DFT results

La$_{2}$MgPt$_{3}$Zn$_{4}$ (space group P-4m2) by r2SCAN meta-GGA -> elastic modulus c$_{11}$ 120 GPa, elastic modulus c$_{12}$ 82.6 GPa, elastic modulus c$_{13}$ 85.1 GPa, elastic modulus c$_{33}$ 140 GPa, elastic modulus c$_{44}$ 38.7 GPa, elastic modulus c$_{66}$ 22.6 GPa